Simulation summary

Crystal	Space group	System	Method	Remark	Result
an isolated pair of neutral Cl and Co atoms	-	lowest electronic state found, relative to the separate atoms	scalar-relativistic CCSD(T)	not checked against measurements	interaction energy ΔE_int at 0.2 Å 8743.9 eV; interaction energy ΔE_int at 0.25 Å 5469.9 eV; interaction energy ΔE_int at 0.3 Å 3573.3 eV; interaction energy ΔE_int at 0.35 Å 2401.5 eV; interaction energy ΔE_int at 0.4 Å 1662.4 eV; interaction energy ΔE_int at 0.45 Å 1191.1 eV
diamond cubic Si	Fd-3m	Ag on Si's site, charge -2, spin 1/2, about C1 symmetry, nucleus: Si with 4 Si at 2.35 to 2.36 Å, 3.84 Å from the atom with the most spin	r2SCAN on HSE06 geometries	the isotropic part lacks core polarization	²⁹Si isotropic hyperfine coupling constant -23.0 MHz; A_dip(²⁹Si) (A∥ = A_iso + 2A_dip) -2.97 MHz
the reaction CH3N* → CH2N* + H* on Mo/Si-terminated tetragonal MoSi2(110)	-	-	RPBE//rev-vdW-DF2	not checked against measurements	reaction energy E_rxn, non-interacting separate adsorbates 0.50 eV
rutile TiO2 supercell (8 formula units) with 1 Bi and 1 Ta substituting for Ti atoms	-	lowest arrangement found, stress-free, space group Cm, the ideal rutile cell's axes a ≤ b	r2SCAN+rVV10	not checked against measurements; the cell is polar, so this may be a frozen ferroelectric's response; undoped rutile TiO2 comes out much too soft; includes local shifts around the defects	ionic polarization P_ion (nominal charges) 18.0 μC cm⁻²
non-crystalline InGaZnO4 carrying 6.9 OH per nm² of surface	-	surface Ga atom (bonded to 3 O, and to Cl of the adsorbate; 1.2 Å below the adsorbate-free surface's top heavy atom) beside reacted SiHCl3 (split into Cl2HSi (on O) and Cl (on Ga)), coverage 0.86 per nm²	HSE06 ΔSCF on r2SCAN+rVV10 geometries	its lab check passed, but had no case like this; one small patch, and a learned potential made the glass; the surface is metastable, as it has a lower form; its calibration, in a metal, may not carry over; other products may be lower	EB(Ga 2p3/2) (adsorbate-free surface E_vac = 0, calibrated to one experimental line) 1122.62 eV
pair of neutral H and Cl atoms in vacuum	-	lowest electronic state found, classical scattering by the repulsive part of the potential, by centre-of-mass energy	scalar-relativistic r2SCAN	not checked against measurements	cross section for momentum transfer at an energy of 100 eV 0.732 Å²; cross section for momentum transfer at an energy of 300 eV 0.299 Å²; cross section for momentum transfer at an energy of 1000 eV 0.0834 Å²; cross section for momentum transfer at an energy of 3000 eV 0.0216 Å²
non-crystalline Al2O3 with 7.2 surface OH groups per square nanometer	-	reaction OH* + MeSH → SMe* + H2O (MeSH = methanethiol), 1.11 nm² cell, gas at 10 Pa	transition-state theory on ωB97M-V//r2SCAN+rVV10	r2SCAN+rVV10 missed its lab check on sticking probabilities; no saddle was found; one patch of a glass that a learned potential made; the slab has a lower form	log10 of the reactive sticking probability at 250 °C -8.0
antipolar orthorhombic (Pbca) HfO2 with Zr on 50% of the cation sites, with the dopants filling adjacent cation planes in turn, normal to the polar phase's a axis	-	stress-free, Hf16Zr16O64 cell	r2SCAN+rVV10	-	volume per cation site 33.25 Å³
2H-WSe2	P63/mmc	interstitial Fe, with the pure elements as reservoirs	r2SCAN+rVV10 with HSE06 band edges	a lower state may be missing; not checked against measurements	E_form (EF at midgap) 2.49 eV; energetically most favorable charge state, Fermi level halfway between VBM and CBM 1 e
wurtzite GaN containing 16.7 at.% boron relative to total cations	-	(0001) film at +2% biaxial strain, one quasi-random Ga40B8N48 cell	DFT (PBEsol)	not checked against measurements	longitudinal wave velocity along the c axis at constant electric displacement 8.29 km s⁻¹
wurtzite Al0.75Sc0.25N:Hf with 12.5% cation-site substitution and 4.17% of cation sites vacant for charge compensation	-	stress-free, one quasi-random Al28Sc12Hf6N48 cell	DFT (PBEsol)	-	static dielectric tensor component ε11 = ε22 at constant strain (3 ∥ c) 10.53; εzz (static, z ∥ c) at constant strain 18.93
aqueous-phase reaction of Si(OH)3-OH with F⁻ that breaks the Si–O bond	-	3 further explicit waters, etchant at 1 mol/L, associative path	DLPNO-CCSD(T)/CBS//B3LYP-D4 plus ωB97M-V/SMD solvation	this method missed its lab check; the change with temperature is unreliable	log10 of the Eyring rate constant per bond (s⁻¹) at 80 °C and 1 M etchant -0.6